First-principles data

formula & symmetry & functional & remark & heat of formation [eV per atom] & measured \\
\hline
ZrSc7Bi4 & I-42m & SOGGA & - & -0.6 & - \\
TiIr & Pm-3m & AM05 & - & -0.7 & - \\
ZnAlPSe & R3m & DFT-r2SCAN & - & -0.8 & - \\
Cu2ZnPbO4 & C2/m & r²SCAN-L & doubtful: it includes the strain energy of another functional's geometry & -1.0 & - \\
TiNbF6 & Fm-3m & SevenNet-l3i5 (machine-learned potential) & - & -3.0 & - \\
Nb2Co & I4/mcm & PET-OMat-S (machine-learned potential) & - & -0.2 & - \\
MgZn3Se3Te & P3m1 & AM05 & - & -0.6 & - \\
TiNb2WN4 & P3m1 & SCAN+rVV10 & - & -1.3 & - \\
WMoRuPt & Ama2 & rev-vdW-DF2 & doubtful: it includes the strain energy of another functional's geometry & 0.0 & - \\
V3Zn & Cmmm & SCAN & doubtful: it includes the strain energy of another functional's geometry & -0.1 & - \\
YMnIr2Al & I-4m2 & BEEF-vdW & not the ground state & -0.6 & - \\
Ba3SrN4Cl2 & P1 & DFT-PBEsol & - & -1.3 & - \\
La2CCl2 & P-3m1 & TM & doubtful: it includes the strain energy of another functional's geometry & -1.5 & - \\
AgTaSe3 & Cmcm & DFT-HSE06 & - & -0.6 & - \\
CuNiSb2 & P-3m1 & SevenNet-0 (machine-learned potential) & - & -0.2 & - \\
Cr2CSn & P63/mmc & SevenNet-0 (machine-learned potential) & - & 0.0 & - \\
BeZn3STe3 & R3m & MACE-MPA-0 (machine-learned potential) & - & -0.5 & - \\
lithium arsenide & P6_3/mmc & DFT (LDA) & doubtful: it includes the strain energy of another functional's geometry & -0.8 & formation enthalpy -340 kJ/mol \\
MnFeNi4Cu2N2 & I4/mmm & DFT-PBEsol & not the ground state & -0.1 & - \\
Au2CuSb2Sn & R3m & DFT-PBEsol & - & 0.0 & - \\
lanthanum tungsten nitride & Pmc2_1 & DFT-PBEsol & - & -1.1 & - \\
OsRuP4 & P2/m & DFT-r2SCAN & - & -0.6 & - \\
SbGa3Se4S2 & Cm & vdW-DF-C09 & doubtful: it includes the strain energy of another functional's geometry & -0.5 & - \\
Ti2TaGeSi5 & C2 & DFT-HSE06 & - & -0.5 & - \\